First-principles data

Crystal  Space group  Theory  Net moment [μB per atom]
Ga2SnTe4  No. 82  DFT-r2SCAN  0.00
Pb3(AsO4)2  No. 166  DFT-r2SCAN  0.00